Q: What does HSE06 ΔSCF on r2SCAN+rVV10 geometries give for a surface Zn atom (bonded to 3 O, and to Cl of the adsorbate; level with the adsorbate-free surface's top heavy atom; Zn-O 1.89 to 2.00 Å, Zn-adsorbate Cl 2.46 Å) beside reacted HCl (split into Cl (on Zn) and H (on O)) on bare wurtzite ZnO(10-10) (coverage 0.75 per nm²) (remark: its lab check passed, but had no case like this; other products may be lower)?
A: The core-level Zn 2p3/2 binding-energy shift (relative to the substrate's own line) is 0.37 eV.